First-principles data

formula & space group & case & functional & remark & result \\
\hline
B1 PbTe & - & +3.6% uniaxial strain along [111] & HSE06 & - & wavenumber of the lowest-lying optical phonon at the Brillouin zone centre (negative if imaginary) -36.30 cm^-1 \\
Cu5Al & F-43m & - & MACE-MPA-0 (machine-learned potential) & - & volume per atom 13.0 Å^3/atom \\
Pb$_{3}$ZnS$_{2}$Te$_{2}$ & #160 & - & LDA & doubtful: it includes the strain energy of another functional's geometry & E$_{form}$ -0.27 eV atom⁻¹ \\
TeS & #1 & -3% biaxial strain in the (001) plane, other dimensions held & r²SCAN & doubtful: it relaxed to a cell whose proportions differ from the given one's by over 8%; without LO-TO splitting & highest phonon wavenumber at q = 0 (without LO–TO splitting) 429 cm^-1 \\
W$_{2}$GeSi$_{3}$ & #123 & - & BEEF-vdW & - & E$_{form}$ -0.18 eV atom⁻¹ \\
RhPtZnIn & #47 & - & r²SCAN+D3(BJ)-ATM & - & E$_{form}$ -0.54 eV atom⁻¹ \\
FeCoSn$_{2}$Si$_{2}$ & #5 & - & GGA-PBEsol & - & E$_{form}$ -0.11 eV atom⁻¹ \\
Ga$_{5}$P$_{3}$Sb$_{2}$ & #160 & -0.8% uniaxial strain along [11-20] & SevenNet-0 (machine-learned potential) & - & wavenumber of the lowest-lying optical phonon at the Brillouin zone centre (negative if imaginary) 28.27 cm^-1 \\